compound & space group & method & remark & E$_{mix}$ (ref. Ba$_2$ScBiO$_6$ and Sr$_2$ScBiO$_6$, both R-3) [meV atom⁻¹] \\
\hline
BaSrScBiO$_6$ & R3 & PBEsol & doubtful: the cell and its end members may not have kept one structure & 8.054 \\